First-principles data

[DFT-HSE06] BaSrZnAl (R3m), neutral O interstitial, 28-atom cell, from the pure elements (remark: doubtful: it includes the strain energy of another functional's geometry): defect formation energy = -4.7 eV
[r2SCAN+SOC] ScIn2S4 (Imma), neutral Sc vacancy, 28-atom cell, from the pure elements (remark: doubtful: it includes the strain energy of another functional's geometry): defect formation energy = 3.3 eV
[DFT-HSE06] TaW5Mo2 (I4/mmm), neutral Mo_Ta, 32-atom cell, μ_i = μ_i(pure element) (remark: doubtful: it includes the strain energy of another functional's geometry): defect formation energy = 0.4 eV
[r2SCAN+D4] MgCd6Se3Te4 (R3m), neutral V_Te (site 1 of 4), 42-atom cell, μ_i = μ_i(pure element): defect formation energy = 2.8 eV
[optB88-vdW] Ga2Al4P3Sb3 (Pm), neutral Al_Sb (next to 4 Al), 48-atom cell, μ_i = μ_i(pure element) (remark: doubtful: it includes the strain energy of another functional's geometry): defect formation energy = 1.6 eV
[DFT-r2SCAN] B2NP (R3m), neutral V_B (site 1 of 4), 32-atom cell, μ_i = μ_i(pure element): defect formation energy = 2.7 eV
[MACE-MPA-0 (machine-learned potential)] Sc5Ti3N8 (R-3m), neutral N vacancy (next to 4 Sc and 2 Ti), 32-atom cell, from the pure elements: defect formation energy = 3.9 eV
[optB88-vdW] SrCaMgPSb (Cmc21), neutral V_Mg, 30-atom cell, μ_i = μ_i(pure element) (remark: doubtful: it includes the strain energy of another functional's geometry): defect formation energy = 2.7 eV
[r2SCAN+D3(BJ)] hafnium germanate (P4/nbm), neutral V_Ge, 48-atom cell, μ_i = μ_i(pure element) (remark: doubtful): defect formation energy = 9.6 eV
[DFT-PBEsol] RuNi4Al5 (P4/m), neutral V_Al (14-fold site), 30-atom cell, μ_i = μ_i(pure element): defect formation energy = 3.0 eV
[DFT (LDA)] PbSnSe2, neutral Pb-on-Sn antisite in a sheet, 36-atom cell, from the pure elements (remark: doubtful: it includes the strain energy of another functional's geometry): defect formation energy = -0.1 eV
[MS0] BaGaGeH (P3m1), neutral V_Ga, 36-atom cell, μ_i = μ_i(pure element) (remark: doubtful: it includes the strain energy of another functional's geometry): defect formation energy = 2.8 eV
[PET-OMat-S (machine-learned potential)] MgScAu4Al2 (R-3m), neutral V_Au (next to 4 Al, 6 Au, 1 Mg and 3 Sc), 32-atom cell, μ_i = μ_i(pure element): defect formation energy = 1.0 eV
[DFT-PBEsol] Cs2AuBi (Cmcm), neutral V_Bi, 32-atom cell, μ_i = μ_i(pure element) (remark: doubtful): defect formation energy = 2.1 eV
[DFT-HSE06] Ta6AlGe (Pm-3), neutral C_i, 32-atom cell, μ_i = μ_i(pure element) (remark: doubtful: it includes the strain energy of another functional's geometry): defect formation energy = 0.8 eV
[DFT-HSE06] Hg2Zn5Se2Te5 (P1), neutral Te_Se (next to 4 Zn), 28-atom cell, μ_i = μ_i(pure element) (remark: doubtful: it includes the strain energy of another functional's geometry): defect formation energy = 0.4 eV
[rVV10] InBi4Se7 (P-3m1), neutral In interstitial, 36-atom cell, from the pure elements: defect formation energy = 0.6 eV
[MACE-MPA-0 (machine-learned potential)] Hf4GePN2 (P-6m2), neutral V_P, 32-atom cell, μ_i = μ_i(pure element): defect formation energy = 2.7 eV
[MACE-MPA-0 (machine-learned potential)] Sr3ZrAl2O9 (P-3m1), neutral O vacancy (next to 1 Al and 1 Zr), 45-atom cell, from the pure elements: defect formation energy = 0.8 eV
[PET-OMat-S (machine-learned potential)] ordered In0.375Ga0.625As (P1), neutral V_In (site 3 of 3), 32-atom cell, μ_i = μ_i(pure element): defect formation energy = 2.8 eV
[r2SCAN+D3(BJ)-ATM] Hf4PdCu (Cmmm), neutral Cu vacancy, 36-atom cell, from the pure elements: defect formation energy = 1.3 eV
[DFT-HSE06] NbMn2 Laves phase, neutral V_Nb, 36-atom host supercell, Nb-rich regime (remark: doubtful: it includes the strain energy of another functional's geometry): defect formation energy = 2.3 eV
[DFT-r2SCAN] Sr2CaZn3Sn4 (P-4m2), neutral V_Sn (site 1 of 3), 30-atom cell, μ_i = μ_i(pure element): defect formation energy = 0.7 eV
[DFT-PBEsol] TaRhCuGa (F-43m), neutral Ga_Cu, 32-atom cell, μ_i = μ_i(pure element): defect formation energy = 0.4 eV
[SOGGA11] Sr2AgGa (P4/mmm), neutral V_Ga, 32-atom cell, μ_i = μ_i(pure element) (remark: doubtful: it includes the strain energy of another functional's geometry): defect formation energy = 0.4 eV
[DFT-PBEsol] PbCd2STe2 (P3m1), neutral Cd vacancy (next to 4 Te), 24-atom cell, from the pure elements: defect formation energy = 2.3 eV
[DFT-PBEsol] KTcCl3 (Cc), neutral V_K (site 1 of 2), 40-atom cell, μ_i = μ_i(pure element): defect formation energy = 2.8 eV
[DFT-r2SCAN] KSrBr3 (R-3), neutral V_Sr, 30-atom cell, μ_i = μ_i(pure element): defect formation energy = 8.3 eV
[DFT-PBEsol] Ba2Ga3Si (P-6m2), neutral Ba interstitial, 24-atom cell, from the pure elements: defect formation energy = 2.1 eV
[DFT-HSE06] BaTeSe2 (C2/c), neutral V_Se, 32-atom cell, μ_i = μ_i(pure element) (remark: doubtful: it includes the strain energy of another functional's geometry): defect formation energy = 0.6 eV
[SOGGA] ordered W0.875Mo0.125N (P2), neutral V_W (site 4 of 4), 32-atom cell, μ_i = μ_i(pure element) (remark: doubtful: it includes the strain energy of another functional's geometry): defect formation energy = -1.8 eV
[DFT-HSE06] Ir2Al3 (P-3m1), neutral Ir_i, 45-atom host supercell, Al-rich regime (remark: doubtful: it includes the strain energy of another functional's geometry): defect formation energy = -0.7 eV